Computed values

Q: What does r2SCAN meta-GGA give for an O atom (bonded to 2 In, 1 Ga and 1 Zn; 3.79 Å from the defect) at interstitial H (charge -1; as a hydroxyl; nearest metals Ga at 2.4 Å, Zn at 2.5 Å, Zn at 2.5 Å, In at 2.6 Å and In at 3.1 Å) in low-density a-InGaZnO₄ model with ρ = 5.24 g·cm⁻³ (remark: not checked against measurements; a learned potential made the glass; metals trap two of the electrons, and in HSE06 such forms are almost never as stable as charge +1; includes a lasting rearrangement of the glass; without the cell's charged background, about 0.2 eV higher per unit of positive charge; with the core hole its sign may differ)?
A: The initial-state ΔBE(O 1s) vs. the O mean in the defect-free film is 0.04 eV and the O 1s binding energy shift without final-state effects, relative to the same atom in the absence of the defect is -0.22 eV.

Q: What does RPBE ΔSCF on r2SCAN+rVV10 geometries give for a Cl atom (bonded to 3 Ru of the surface; one of 2 alike) of reacted Cl2 (split into 2 × Cl (on Ru)) on bare (0001)-oriented ruthenium surface (0.99 nm⁻² coverage) (remark: not checked against measurements; other products may be lower)?
A: The ΔBE(Cl 2p3/2) relative to Cl-bonded Cl in Cl₂ gas, after adding the adsorbate-free surface work function Φ is -4.06 eV.

Q: What does r2SCAN meta-GGA give for an O atom (bonded to 3 In; to 3 In and 1 Zn without the defect; 2.36 Å from the defect) at an O vacancy (charge +2; the missing O was bonded to 3 In and 1 Ga; nearest metals In at 2.2 Å, Ga at 2.2 Å, In at 2.4 Å, In at 2.7 Å and Zn at 3.0 Å) in a-InGaZnO (In:Ga:Zn = 4:1:1) (remark: such values missed their lab check; a learned potential made the glass; includes a lasting rearrangement of the glass)?
A: The ¹⁷O QCC (C_Q) is 5.62 MHz and the quadrupole asymmetry parameter η is 0.21.

Q: What does r2SCAN meta-GGA give for F_O in amorphous In-Ga oxide (In:Ga = 3:1) (charge +1, as a fluoride ion, with F bonded to Ga at 2.08 Å, In at 2.21 Å, In at 2.22 Å, In at 2.45 Å) (remark: a learned potential made the glass)?
A: The harmonic wavenumber of the highest localised defect vibration (host immobilised) is 403 1/cm and the Bader charge on that F atom is -0.80 e.

Q: What does PBE0-D3(BJ)//ωB97X-D3(BJ) give for SnI → Sn + I (gas phase) (remark: not checked against measurements; an atom's spin-orbit lowering may be too small)?
A: The ΔE_diss(0 K) is 2.83 eV.

Task: estimate the r2SCAN meta-GGA result for Mg interstitial in a-Ru₃₇Ta₃₇N₂₆ (initially placed in the largest voids and relaxed, averaged over sites) (remark: a learned potential made the glass).
Answer: atoms-in-molecules (AIM) charge on Mg at the saddle of the easiest diffusion jump 1.65 e, Bader volume of Mg at the transition state of the easiest hop 5.0 Å^3, m_Mg at the transition state (TS) of the lowest-barrier hop 0.0 Bohr magnetons and closest-atom distance from Mg at the transition state of the lowest-barrier diffusion hop 2.03 Å

Q: What does harmonic transition-state theory on RPBE//rev-vdW-DF2 give for MoHBr₃(ads) → MoBr₃(ads) + H(ads) on the Mo(110) surface (remark: the path may rise further; only an estimate, as no saddle converged; a reactant or product has no intact minimum; further bonds break past the saddle)?
A: The log10(k_f/s⁻¹) at 200 °C is 11.8, the log10(k_f/s⁻¹) at 300 °C is 11.9 and the log10(k_f/s⁻¹) at 400 °C is 11.9.

Task: estimate the ωB97M-V/SMD//B3LYP-D4 result for the third transition state in the aqueous cleavage of the Si-O bond of Si(OSiH3)(OH)2-OSiH3 (a cluster model of SiO2) by HF with H3O⁺ (3 further explicit waters, etchant at 1 mol/L, its parts already together, associative path; at this point: H transfer).
Answer: Wiberg bond index of the Si–O bond to the leaving group 0.46, intrinsic atomic orbital partial charge on the central silicon atom 1.92 e and partial charge on the leaving oxygen from intrinsic atomic orbital analysis -0.93 e

Q: What does r2SCAN meta-GGA give for an iron substitutional on titanium (FeTi) in anatase (titanium dioxide) (charge-state-specific ground-state geometry) (remark: the supercell may bias an open shell's anisotropy; not checked against measurements)?
A: The slope of the defect formation energy versus biaxial strain in the (001) plane (tensile positive) for charge state 0 is -53 meV/% and the strain derivative of the defect formation energy under uniaxial tension along [100], charge state 0 is -21 meV/%.

Task: estimate the r2SCAN+rVV10 result for Al-doped tetragonal (P42/nmc) Hf₀.₅Zr₀.₅O₂ with Al on 6.25% of cation sites and compensating vacancies on 1.56% of O sites (σ = 0, single SQS configuration, Hf₁₅Zr₁₅Al₂O₆₃) (remark: this method missed its lab check; the tetragonal cell is distorted, and is tetragonal only on average; the cell is held, and may deform if free; linear only in small fields; functionals disagree widely).
Answer: tr(ε^S)/3 (static, relative) 46.6, minimum principal static dielectric constant (clamped, constant strain) 18.7, intermediate principal static dielectric constant at constant strain 50.1 and greatest principal value of the static relative permittivity tensor at zero strain change 70.9

Q: What does r2SCAN-D4//ωB97X-D3(BJ) give for the gas-phase dissociative ionization e⁻ + SH(NEtMe) → SH⁺ + NEtMe + 2 e⁻ (remark: not checked against measurements)?
A: The 0 K thermochemical threshold energy is 12.62 eV.

Task: estimate the HISS result for O_i in a-In-Zn-O (In:Zn = 2:1) (at a site where it rests at charge 0 as a peroxide ion, with O bonded to Zn at 2.03 Å, In at 2.18 Å, Zn at 2.44 Å, and O bonded to Zn at 2.09 Å, In at 2.28 Å, In at 2.56 Å) (remark: a learned potential made the glass; not checked against measurements, and a related check on crystals missed; a single hole may be bound too weakly; one site in one model).
Answer: effective correlation energy U -0.94 eV

Q: What does PBEsol ΔSCF on r2SCAN+rVV10 geometries give for a C atom (bonded to 2 H, O and C) of intact adsorbed EtOH on bare TiN(100) (coverage 0.86 per nm²) (remark: not checked against measurements; the hole is probably overscreened in this small cell)?
A: The core-level C 1s binding-energy shift (relative to C bonded to 2 H, O and C in gaseous EtOH, after adding the adsorbate-free surface's work function) is -1.72 eV.

Q: What does PBEsol ΔSCF on r2SCAN+rVV10 geometries give for a Cl atom (in ClH2Si; bonded to Si, and to Al of the surface) of reacted SiH2Cl2 (split into ClH2Si (on Al) and Cl (on Al)) on bare (111)-oriented aluminum surface (0.91 nm⁻² coverage) (remark: its lab check passed, but had no case like this; other products may be lower)?
A: The Cl 2p3/2 binding energy (referenced to the Fermi level, calibrated to one measured line) is 199.39 eV.

Q: What does RPBE give for the Σ = 99 (557) symmetric [11̄0] tilt boundary in fcc Cu (remark: not checked against measurements; a lower structure may exist; the work of separation may be too high; may not be converged; the cut leaves faces that lie above the crystal's plain ones; may depend on the cell's size)?
A: The work of separation, W_sep is 2.14 J/m2.

Q: What does ωB97M-V//r2SCAN+rVV10 give for Ru(EtCp)2 adsorbed on β-Si3N4(0001) with 6.0 NH2 and 6.0 NH per nm² (molecularly adsorbed at 0.67 per nm²) (remark: not checked against measurements)?
A: The adsorption energy (negative if bound) is -0.85 eV.